First-principles data

crystal	symmetry	case	functional	remark	highest phonon wavenumber at q = 0 (without LO–TO splitting) [cm-1]
TaScO4	P2_1/c	-	PET-OMAD-S (machine-learned potential)	without LO-TO splitting	836
Ca2Sr6N4Se	R3m	+1.6% (0001) biaxial strain, out-of-plane dimension fixed	GGA-PBEsol	without LO-TO splitting	413
BaMgO2	P4/nmm	-	GGA-PBEsol	without LO-TO splitting	548
TlNa2KBrCl3	Pm	-	CAM-B3LYP	without LO-TO splitting	167